Computed values

Task: estimate the RPBE//rev-vdW-DF2 result for the reaction CHCCHO* + O* → CHCCO* + OH* on the Rh(100) surface.
Answer: reaction barrier referenced to the separately adsorbed reactants 0.83 eV

Q: What does optB88-vdW//rev-vdW-DF2 give for the reaction CH* + O* → OH* + C* on Ir(100) (remark: the same calculation in rev-vdW-DF2 missed its lab check)?
A: The reaction barrier referenced to the separately adsorbed reactants is 1.44 eV.

Q: What does optB88-vdW//rev-vdW-DF2 give for the reaction ZrCp2Cl2* + H* → ZrCpCl2* + CpH* on Al-terminated D023-ZrAl3(110) (remark: the same calculation in rev-vdW-DF2 missed its lab check; a lower path, on which other bonds change too, may exist; only an estimate, as no saddle converged)?
A: The reaction barrier referenced to the separately adsorbed reactants is 1.56 eV.

Task: estimate the r2SCAN+rVV10//rev-vdW-DF2 result for MoOF₄* + Al* → MoOF₃* + AlF* over Mo(110) at an Al precoverage of 14.3 per nm² (simulation cell of 1.12 nm² in the surface plane) (remark: the same calculation in rev-vdW-DF2 missed its lab check on clean surfaces' barriers; an adsorbed state may be short-lived; it may split as it lands; the saddle has no imaginary mode on a rigid slab).
Answer: reaction barrier referenced to the separately adsorbed reactants 1.03 eV